DFT (r2SCAN) gives Nb₂CS MAX phase a calculated density of 6.91 g/cc, an energy relative to the most stable decomposition products of 17 meV/atom, a cohesive energy of the solid of 6.80 eV/atom and an electronic DOS g(E_F) of 0.44 per eV per atom.

DFT (r2SCAN) predicts that Pd₄Ge (space group P1̄) has a calculated density of 11.08 g/cc, an energy relative to the most stable decomposition products of 25 meV/atom, a cohesive energy of the solid of 4.39 eV/atom and an electronic DOS g(E_F) of 0.47 per eV per atom.

r²SCAN+rVV10 gives AgZnGaS₃ (space group P2₁) a calculated density of 4.56 g/cc, an energy relative to the most stable decomposition products of 10 meV/atom and a cohesive energy of the solid of 3.58 eV/atom.

DFT (r2SCAN) gives Sc₆TeSe₂ (space group P2₁/c) a calculated density of 4.46 g/cc, an energy relative to the most stable decomposition products of 165 meV/atom, a cohesive energy of the solid of 4.46 eV/atom and an electronic DOS g(E_F) of 0.74 per eV per atom.

DFT (r2SCAN) predicts that ThCu₂Si₂ (space group I4/mmm) has a calculated density of 8.35 g/cc, an energy relative to the most stable decomposition products of -77 meV/atom, a cohesive energy of the solid of 5.21 eV/atom and an electronic DOS g(E_F) of 0.27 per eV per atom.

r²SCAN+rVV10 gives Sr₂Cu₂ZrSe₅ (space group C2/m) a calculated density of 5.69 g/cc, an energy relative to the most stable decomposition products of -2 meV/atom and a cohesive energy of the solid of 4.65 eV/atom.

DFT (r2SCAN) predicts that Ta5GeB2 (space group I4/mcm) has a calculated density of 14.64 g/cc, an energy relative to the most stable decomposition products of -45 meV/atom, a cohesive energy of the solid of 7.66 eV/atom and an electronic DOS g(E_F) of 0.30 per eV per atom.

DFT (r2SCAN) gives vanadium dioxide(B) (space group C2/m) a calculated density of 4.07 g/cc, an energy relative to the most stable decomposition products of -11 meV/atom and a cohesive energy of the solid of 6.07 eV/atom. Experimentally, it has a density of 4.05 g/cm³ (VO2(B)). Experimentally, VO2 (P21/c) has a cohesive energy of 5.96 eV per atom (heats of formation).